Computed values

compound & space group & system & theory & remark & D(E) averaged from about 0.4 eV below to about 0.4 eV above EF [states/eV per atom] & electron spin polarization in an energy window around EF [%] & cell spin magnetic moment [μB] & largest local magnetic moment (spin contribution) [μB] \\
\hline
Zr2Ti4CrN7 & I4/mmm & V substituting for Ti (site 2 of 2), 5% V & GGA-PBEsol & not the ground state; doubtful & 0.419 & -0.78 & 10.15 & 2.082 \\